1. monoclinic barium carbonate [No. 11], Ge on the C site (Ge_C), 1 out of 8: AK13 calculated widest gap near the Fermi level 3.859 eV, calculated gap between filled and empty levels 3.859 eV
2. TaAs2 [C2/m], (010) surface, 6.7 Å film: HSE06 (remark: doubtful) work function 4.8 eV
3. Y-Fe-Ga compound Y₈FeGa₂ [No. 12], (110) surface, film thickness 9.5 Å: HSE03 density of states within about 0.2 eV of the Fermi level 0.973 states/eV per atom
4. Pt-Au compound PtAu₃ [No. 47], (110) surface, film thickness 7.0 Å: PET-OMat-S (machine-learned potential) surface energy 0.9 J/m2
5. Y-Sc-Pd-Sn compound YScPd₄Sn₂ [No. 166], (112̄0) surface, film thickness 4.6 Å: HSE06 calculated band gap 0.0 eV
6. TaVB4 [P6/mmm], (11-20) surface, 6.1 Å film: HSE06 calculated band gap 0.0 eV
7. Ti4N3 [R-3m], (11-20) surface, 4.5 Å film: optPBE-vdW density of states within about 0.2 eV of the Fermi level 0.692 states/eV per atom
8. cesium potassium cobalt oxide CsK₂CoO₂ [No. 139]: HSE06 calculated widest gap near the Fermi level 2.533 eV, calculated gap between filled and empty levels 2.533 eV, largest spin moment on one atom 1.921 μB
9. titanium rhodium nickel antimonide Ti₂RhNiSb₂ [No. 160], (112̄0) surface, film thickness 8.4 Å: r2SCAN ionization potential 4.3 eV
10. SnPtS2Te2 [Imm2]: PET-OMat-S (machine-learned potential) (remark: without LO-TO splitting) highest zone-center phonon 277 cm-1
11. Fe-Co compound Fe₂Co₃ [No. 166], (101̄1) surface, film thickness 8.5 Å: MACE-MPA-0 (machine-learned potential) (remark: not the ground state) surface energy 2.4 J/m2
12. Sr-Mg compound Sr₅Mg, slab cut parallel to the (101̄0) plane, film thickness ca. 12 Å, Miller–Bravais indices {11-20} in the hexagonal parent, Cd substitution at the outermost Sr positions: PBEsol mean distance to the nearest neighbour 3.443 Å, height between the outermost atoms 10.09 Å, distance from a replaced site to the nearest atom of the rest of the film 3.022 Å
13. zinc-blende GaN [F-43m], Cd substituting for Ga, 1 in 16: HSE06 calculated widest gap near the Fermi level 2.647 eV, calculated gap between filled and empty levels 0.000 eV [measured: undoped GaN (cubic, F-43m): band gap = 3.3 eV]
14. Co-Pt-Ni compound Co₃Pt₃Ni₂ [No. 71]: r2SCAN density of states within about 0.2 eV of the Fermi level 0.712 states/eV per atom, spin polarisation near the Fermi level -69.41 %, largest spin moment on one atom 2.144 μB
15. 1T-chromium ditelluride [No. 164], 2D sheet, 2-layer slab: HSE06 calculated band gap 0.0 eV
16. HfNb2N3 [P-6m2], C substituting for N (site 1 of 3), 1 in 24: PET-OMat-S (machine-learned potential) substitution energy 1.3 eV
17. Ca-Sc-Au-Al compound CaScAu₄Al₂ [No. 166]: HSE06 density of states within about 0.4 eV of the Fermi level 0.331 states/eV per atom
18. Mg-Ag-In compound Mg₂Ag₃In [No. 65], neutral H in an interstitial position (Hᵢ), relative to the pure elements, supercell of 36 atoms: HSE06 (remark: doubtful: it includes the strain energy of another functional's geometry) formation energy 0.6 eV
19. platinum aluminum silicide PtAl₄Si [No. 123], Bi on the Si site (Bi_Si), 1 out of 4: M11-L density of states within about 0.4 eV of the Fermi level 0.293 states/eV per atom
20. S₂Se₄Sn₂Ta [No. 156]: HISS density of states within about 0.4 eV of the Fermi level 0.191 states/eV per atom
21. iron aluminum boride Fe₃Al₂B₂ [No. 65], (100) surface, film thickness 4.3 Å: PBEsol work function 4.5 eV
22. Ta-V-Pt compound TaVPt₆ [No. 123], neutral vanadium on the Ta site, calculated in a cell of 32 atoms: r²SCAN+rVV10 density of states within about 0.4 eV of the Fermi level 0.589 states/eV per atom, spin polarisation near the Fermi level 58.14 %, largest spin moment on one atom 1.984 μB
23. LaAsP [P21/c]: HSE06 (remark: doubtful: it includes the strain energy of another functional's geometry) formation energy -1.2 eV/atom
24. In4P2AsSb [Pm], neutral P vacancy (site 4 of 4), 32-atom cell: PBEsol (remark: doubtful) net spin moment of the cell 0.332 μB, largest spin moment on one atom 0.026 μB